Sn4Se3S3 in P2/m; rVV10; formation enthalpy: -0.4 eV atom⁻¹
Cu1 In1 Sn1 in P4/nmm, #129; DFT-r2SCAN; formation enthalpy: 0.0 eV atom⁻¹
Ge1 In1 Te2 in R-3m, #166; DFT-r2SCAN; formation enthalpy: -0.2 eV atom⁻¹
As3 Ga2 In2 N1 in R3m, #160; DFT (LDA); formation enthalpy: 0.0 eV atom⁻¹
H2 In2 O2 S1 Se1 in Pm, #6; r2SCAN+D4 (remark: doubtful: it includes the strain energy of another functional's geometry); formation enthalpy: -1.1 eV atom⁻¹
Au1 In1 Sn1 in R-3m, #166; DFT (LDA) (remark: doubtful: it includes the strain energy of another functional's geometry); formation enthalpy: -0.2 eV atom⁻¹
Ga1 N6 Sc4 Y1 in P-3m1, #164; vdW-DF-C09 (remark: doubtful: it includes the strain energy of another functional's geometry); formation enthalpy: -2.0 eV atom⁻¹
indium antimonate in I4_1/amd, #141; DFT-HSE06; formation enthalpy: -1.3 eV atom⁻¹